zincblende Si$_{0.5}$Ge$_{0.5}$ in F-43m, No. 216, interstitial fluorine atom adjacent to a vacant germanium site, chemically ordered alloy, total spin moment of 0 μ_B in the +1 charge state and 1 μ_B in the 0 charge state by HSE06 + one-dimensional multiphonon theory (remark: the same atoms are lower as another defect; one charge is never the lowest (negative U); such values missed their lab check badly, and real capture can be far faster) -> hole-capture cross section of the 0 charge state at 300 K, direct multiphonon process 2.3e-14 cm², hole-capture cross section of the 0 charge state at 150 K, direct multiphonon process 4.2e-14 cm², hole-capture cross section of the 0 charge state at 450 K, direct multiphonon process 1.5e-14 cm², direct multiphonon rate coefficient for hole capture at T = 300 K into the defect with initial charge q = 0 3.9e-07 cm³/s, activation energy of the hole capture cross section near 300 K for charge state 0 -0.02 eV
m-HfO$_{2}$(001) on a-SiO$_{2}$, O vacancy (charge +2; 0.5 Å into the monoclinic HfO2 from the interface; nearest its centre are O at 2.1 Å, Hf at 2.3 Å and Hf at 2.5 Å) in a stack by PBEsol on HSE06 geometries (remark: atoms' shifts narrowly missed their lab check; one small model of the interface; atoms move off their sites) -> initial-state O 1s binding energy shift due to the defect, for a single atom 2.1 Å from the defect centre 0.94 eV, initial-state Hf 4f binding energy shift due to the defect, for a single atom 2.3 Å from the defect centre 0.72 eV, initial-state Hf 4f binding energy shift due to the defect, for a single atom 2.5 Å from the defect centre 0.26 eV, initial-state O 1s core-level shift (CLS) in binding energy due to the defect for a single atom at 2.7 Å from its centre (3rd highest in value of 3 inequivalent sites there) 0.50 eV, defect-induced initial-state O 1s binding-energy shift for one atom 2.7 Å from the defect center (2nd highest value among 3 site types at that distance) 0.62 eV, initial-state contribution to the defect-induced O 1s binding-energy shift ΔE$_{B}$ of an individual atom 2.7 Å from the defect center (algebraically largest of 3 distinct shifts at that distance) 0.73 eV
gas-phase reaction InH2(SiMe3) → InH + SiHMe3 by transition-state theory on ωB97M-V//PBE0-D3(BJ) (remark: not checked against measurements) -> log10 of the high-pressure-limit unimolecular rate constant k∞ in s⁻¹ at 200 °C -2.3, log10 of the high-pressure-limit unimolecular rate constant k∞ in s⁻¹ at 300 °C 0.2, log10 of the high-pressure-limit unimolecular rate constant k∞ in s⁻¹ at 400 °C 2.0
indium gallium zinc oxide in P2/m, No. 10, vacant gallium site adjacent to a tungsten substitutional on indium, cation-ordered cell, minimum-energy defect configuration for every charge state by r2SCAN meta-GGA (remark: not checked against measurements) -> trace of the relaxation volume tensor for q = +2, E$_{F}$ at the VBM 1.9 Å3, defect relaxation volume in charge state +2 at E$_{F}$ = E$_{CBM}$ 8.2 Å3
Pt$_{2}$Ga$_{3}$ in P-3m1, No. 164, at the r2SCAN equilibrium geometry by DFT (PBEsol) -> ⟨v$_{F}$⟩ 9.16 ×10⁵ m/s
gas-phase reaction RuCl2(CO)3 → RuCl2(CO)2 + CO by ωB97M(2)//PBE0-D3(BJ) (remark: not checked against measurements) -> 298 K enthalpy of reaction 136.2 kJ/mol
gaseous SbH2(SiMe3)⁺, doublet, cation of: dihydrido(trimethylsilyl)antimony by ωB97X-D3(BJ) -> ZPVE 3.409 eV
amorphous Ga2O3, Ga atom (bonded to 4 O; to 5 O without the defect; 2.12 Å from the defect) at an O vacancy (charge 0; the missing O was bonded to 4 Ga; nearest metals Ga at 1.4 Å, Ga at 2.0 Å, Ga at 2.1 Å, Ga at 2.2 Å and Ga at 3.4 Å) by LAK on r²SCAN geometries (remark: such values missed their lab check; a learned potential made the glass) -> quadrupole interaction constant C_Q of the ⁷¹Ga nucleus -17.6 MHz
amorphous InGaZnO_x (In/Ga/Zn molar ratio 1/3/2), Ga atom (bonded to 4 O; 3.00 Å from the defect) at interstitial H (charge +1; as a hydroxyl; nearest metals Ga at 2.4 Å, In at 2.7 Å, In at 2.7 Å, Ga at 3.0 Å and Zn at 3.3 Å) by LAK on r²SCAN geometries (remark: such values missed their lab check; a learned potential made the glass) -> quadrupole interaction constant C_Q of the ⁷¹Ga nucleus -7.3 MHz
amorphous InGaZnO_x (In/Ga/Zn molar ratio 2/2/1), O atom (bonded to 1 In, 1 Ga and 2 Zn at 1.87 to 2.27 Å), defect-free, melt-quenched sample 6 by r²SCAN with semicore states (remark: such values missed their lab check; a learned potential made the glass) -> C_Q(¹⁷O) -3.64 MHz
gas-phase reaction SeMe(OSiMe3) → SeMe + OSiMe3 by a collision-limit estimate on r²SCAN-D4//PBE0-D3(BJ) (remark: not checked against measurements) -> upper bound on log10(k∞/s⁻¹) at 200 °C -9.5, upper bound on log10(k∞/s⁻¹) at 300 °C -4.6, upper bound on log10(k∞/s⁻¹) at 400 °C -1.1
RuH(PF$_{2}$)(PF$_{3}$)$_{2}$* dissociation into RuH(PF$_{3}$)$_{2}$* and PF$_{2}$* on Ru(0001) by harmonic transition-state theory on rev-vdW-DF2 (remark: this method missed its lab check on barriers; a bond is so stretched that an adsorbate may be little more than its pieces; a ligand is bound by another atom than usual; the saddle has no imaginary mode on a rigid slab; an earlier saddle may be higher) -> log₁₀(k_−1/s⁻¹), reverse step, per site with θ = 1 for each reacting adsorbate, T = 300 °C 8.9